compound; case; theory; remark; result
the reaction COH* → OH* + C* on Ru/Si-terminated CsCl-type RuSi(110); -; harmonic transition-state theory on r2SCAN+rVV10//rev-vdW-DF2; "the same calculation in rev-vdW-DF2 missed its lab check on barriers; the surface itself rearranges"; "log10 k_fwd (s⁻¹) at 200 °C 0.9; log10 k_fwd (s⁻¹) at 300 °C 3.0; log10 k_fwd (s⁻¹) at 400 °C 4.5"
reaction Ir(C2H4)2(Cp)* → Ir(cyclo[CCHCHCHCH])(C2H4)2* + H* on Ir(111); -; harmonic transition-state theory on optB88-vdW//rev-vdW-DF2; "the same calculation in rev-vdW-DF2 missed its lab check on barriers; the barrier may be too low, as DFT didn't follow the whole path; no saddle, as the path falls straight to the products"; "log10 k_fwd (s⁻¹) at 200 °C 12.4; log10 k_fwd (s⁻¹) at 300 °C 12.5; log10 k_fwd (s⁻¹) at 400 °C 12.7; log10 of the backward rate constant in site⁻¹ s⁻¹ at 300 °C and unit coverages -9.8; log10 of the reactive sticking probability at 300 °C 0.0"
the reaction cyclo[C(CH)CHCHCHCH]* → CHCHCHCHCCH* on Si-terminated PtSi(011) (axes b < a < c); -; harmonic transition-state theory on rev-vdW-DF2; this method missed its lab check on barriers; "log10 k_fwd (s⁻¹) at 200 °C -3.8; log10 k_fwd (s⁻¹) at 300 °C -0.7; log10 k_fwd (s⁻¹) at 400 °C 1.5; log10 k_b(300 °C) in s⁻¹, backward reaction 2.4"
the reaction HI* + O* → OH* + I* on Co/Si-terminated CoSi(100); -; harmonic transition-state theory on optB88-vdW//rev-vdW-DF2; the same calculation in rev-vdW-DF2 missed its lab check on barriers; "200 °C forward rate constant per site at unit coverages, log10(k/s⁻¹) 10.2; 300 °C forward rate constant per site at unit coverages, log10(k/s⁻¹) 10.6; 400 °C forward rate constant per site at unit coverages, log10(k/s⁻¹) 10.9; log10 of the backward rate constant in site⁻¹ s⁻¹ at 300 °C and unit coverages 1.6"
reaction cyclo[CH2CHCHCHCHCH]* → C6H6* + H* on Rh(111) precovered with 7.9 CO per nm²; 1.01 nm² cell; harmonic transition-state theory on rev-vdW-DF2; this method missed its lab check on clean surfaces' barriers; "log10 k_fwd (s⁻¹) at 200 °C 10.5; log10 k_fwd (s⁻¹) at 300 °C 11.0; log10 k_fwd (s⁻¹) at 400 °C 11.3; log10 of the backward rate constant in site⁻¹ s⁻¹ at 300 °C and unit coverages 4.6"
the reaction cyclo[C(CH(CH3)2)CH2CH2C(CH3)CHCH]* → cyclo[C(CH(CH3)2)CHCH2C(CH3)CHCH]* + H* on Ru(10-15); -; harmonic transition-state theory on RPBE//rev-vdW-DF2; -; "log10 k_fwd (s⁻¹) at 200 °C 10.5; log10 k_fwd (s⁻¹) at 300 °C 10.9; log10 k_fwd (s⁻¹) at 400 °C 11.2; log10 of the backward rate constant in site⁻¹ s⁻¹ at 300 °C and unit coverages 5.9; log10 of the reactive sticking probability at 300 °C 0.0"
dissociation of adsorbed COH into adsorbed CO and H on the Al/Ir-terminated IrAl(110) surface; -; harmonic transition-state theory on RPBE//rev-vdW-DF2; the saddle is mainly another motion than the bond's breaking; "log10 k_fwd (s⁻¹) at 200 °C 5.0; log10 k_fwd (s⁻¹) at 300 °C 6.4; log10 k_fwd (s⁻¹) at 400 °C 7.5; log10 of the backward rate constant in site⁻¹ s⁻¹ at 300 °C and unit coverages -9.4"
dissociation of adsorbed HCOOH into adsorbed HCOO and H on Cu(111); -; harmonic transition-state theory on r2SCAN+rVV10//rev-vdW-DF2; the same calculation in rev-vdW-DF2 missed its lab check on barriers; "log10 k_fwd (s⁻¹) at 200 °C 8.5; log10 k_fwd (s⁻¹) at 300 °C 9.3; log10 k_fwd (s⁻¹) at 400 °C 9.8; log10 of the backward rate constant in site⁻¹ s⁻¹ at 300 °C and unit coverages 3.8; log10 of the reactive sticking probability at 300 °C -1.5"
the reaction NbI5* + Si* → NbI4* + SiI* on Si-terminated NbSi2(10-12); -; harmonic transition-state theory on r2SCAN+rVV10//rev-vdW-DF2; "the same calculation in rev-vdW-DF2 missed its lab check on barriers; only an estimate, as no saddle converged"; "200 °C forward rate constant per site at unit coverages, log10(k/s⁻¹) 5.7; 300 °C forward rate constant per site at unit coverages, log10(k/s⁻¹) 7.0; 400 °C forward rate constant per site at unit coverages, log10(k/s⁻¹) 7.8"
dissociation step Co(CO)4(a) → Co(CO)3(a) + CO(a) on the Si-terminated CoSi2(111) slab with extra Si preadsorbed at an areal density of 16.1 nm⁻²; 1.12 nm² cell; harmonic transition-state theory on rev-vdW-DF2; "this method missed its lab check on clean surfaces' barriers; the barrier may be too high, as the path starts above the reactants' lowest state"; "log10 k_fwd (s⁻¹) at 200 °C 5.3; log10 k_fwd (s⁻¹) at 300 °C 6.6; log10 k_fwd (s⁻¹) at 400 °C 7.5; log10 of the backward rate constant in site⁻¹ s⁻¹ at 300 °C and unit coverages 12.1; log10 of the reactive sticking probability at 300 °C 0.0"
the reaction Mo(PF3)5* → Mo(PF3)4* + PF3* on Si-terminated tetragonal MoSi2(112); -; harmonic transition-state theory on rev-vdW-DF2; this method missed its lab check on barriers; "log10 k_fwd (s⁻¹) at 200 °C 0.4; log10 k_fwd (s⁻¹) at 300 °C 2.8; log10 k_fwd (s⁻¹) at 400 °C 4.5"
reaction (Cp)* → CHCHCHCHCH* on Si-terminated MnP-type RhSi(011) (axes b < a < c); -; harmonic transition-state theory on RPBE//rev-vdW-DF2; -; "log10 k_fwd (s⁻¹) at 200 °C -5.9; log10 k_fwd (s⁻¹) at 300 °C -2.6; log10 k_fwd (s⁻¹) at 400 °C -0.4; log10 k_b(300 °C) in s⁻¹, backward reaction 5.3"